First-principles data

r2SCAN ΔSCF on r2SCAN+rVV10 geometries predicts that a surface Hf atom (bonded to 6 O, and to F of the adsorbate; 3.8 Å below the adsorbate-free surface's top heavy atom; one of 2 alike) beside reacted NF3 (split into NO (with O from the slab, with no bond to the surface) and 3 × F (on Hf)) on a-HfO₂ with F coverage of 6.7 nm⁻² (surface coverage 0.84 nm⁻²) (remark: its lab check passed, but had no case like this; one small patch, and a learned potential made the glass; the surface is metastable, as it has a lower form; its calibration, in a metal, may not carry over; other products may be lower; less sure for a transition metal in a compound) has a Hf 4f7/2 BE (vs. E_vac of the adsorbate-free surface, one-point calibration to experiment) of 22.47 eV.